r²SCAN ΔSCF on r²SCAN+rVV10 geometries predicts that an F atom (bonded to Cl; accepting an H bond from N; one of 3 alike) of intact adsorbed ClF3 on amorphous Si3N4 with 4.3 NH2 and 4.3 NH per nm² (coverage 0.86 per nm²) (remark: not checked against measurements; one small patch, and a learned potential made the glass; the surface is metastable, as it has a lower form; at best metastable, as a reacted form is lower) has an initial-state part of the F 1s shift (relative to F bonded to Cl in gaseous ClF3, 1.71 Å from its heavy neighbour) of -2.07 eV.
r²SCAN ΔSCF on r²SCAN+rVV10 geometries gives an F atom (bonded to C, and to Al of the surface) of intact adsorbed octafluorocyclobutane on clean α-Al$_2$O$_3$(0001) (surface coverage 0.73 nm⁻²) (remark: not checked against measurements) a F 1s BE shift, initial-state part (reference: F bonded to C in gas-phase C$_4$F$_8$) of 1.57 eV.